DFT results

When a (010) slab of Ca₂SnSe₄ (Pbam) (17.5 Å film) is calculated with r2SCAN+SOC, the electron affinity χ is 4.6 eV. When a (100) slab of EuFCl (P4/nmm) (8.0 Å film) is calculated with HSEsol, the maximum local spin moment is 6.739 μ_B. We ran PBEsol on ordered FrBr₀.₄I₀.₆ (C2/m) and found that its Debye temperature from elastic constants is 83.62 K. When a neutral Ni antisite on the In site (Ni_In) in NiAgIn₄ (P4/mmm) (24-atom cell, from the pure elements) is calculated with r2SCAN (remark: doubtful), the ΔEf is 1.3 eV. When a neutral vacant Y site (Vac_Y) (site 3 of 4) in Y₅Ga₃ (C2/m) (32-atom cell) is calculated with r2SCAN, the average outward displacement of the defect's nearest neighbors is 0.143 Å and the greatest distance moved by any host atom is 0.276 Å. When CaHI (P4/nmm) is calculated with r2SCAN+D3(BJ), the calculated smallest valence-to-conduction band gap at the same k-point is 3.895 eV. We ran r2SCAN+SOC on a (100) slab of RhCu₂In (I4̄m2) (3.9 Å film) (remark: doubtful: it includes the strain energy of another functional's geometry) and found that its surface energy σ is 1.5 J/m². When a (100) slab of MnPd₄Cu₄ (I4/mmm) (7.9 Å film) is calculated with PBEsol+DMFT, the largest screened d-shell local moment in the paramagnetic phase is 3.898 μ_B and the max. instantaneous d moment is 3.993 μ_B. When the (100) surface of HfCoPt2 (I4/mmm) (3.9 Å film) is calculated with r2SCAN (remark: doubtful: it includes the strain energy of another functional's geometry), the surface energy σ is 2.4 J/m². We ran r2SCAN+SOC on a neutral Sc-on-Rh antisite in Sc3RhGa2 (P4/mmm) (24-atom cell, from the pure elements) (remark: doubtful: it includes the strain energy of another functional's geometry) and found that its ΔEf is 3.0 eV. When the (110) surface of AgZn4 (I4/m) (4.3 Å film) is calculated with HSE06 (remark: doubtful: it includes the strain energy of another functional's geometry), the surface energy σ is 1.0 J/m². We ran r2SCAN on Ir substituting for Co (next to 6 Sc and 3 Zn) in ScCoZn (P31m) (1 in 9) and found that its substitution energy E_sub is -1.6 eV. We ran r2SCAN on a neutral Sb antisite on the Sc site (Sb_Sc) (next to 3 S and 3 Sb) in Sc₄SbS₃ (P6₃/mmc) (48-atom cell) and found that its electronic density of states near the Fermi level (within about 0.4 eV) is 0.449 states/eV per atom. We ran r2SCAN+rVV10 on a substitutional Ta impurity at the Zr site (Ta_Zr) (site 2 of 2) in Y₄Zr₃O₁₂ (P1̄) (1 in 6) and found that its calculated largest eigenvalue gap in the neighborhood of the Fermi level is 3.946 eV and its calculated highest occupied to lowest unoccupied eigenvalue gap is 0.589 eV. When La₄Ce₂CoSn₂ (Amm2) is calculated with PBEsol, the E_f is -0.3 eV/atom. When HfV3C4 (R-3m) is calculated with MACE-MPA-0 (machine-learned potential), the incompressibility is 310 GPa.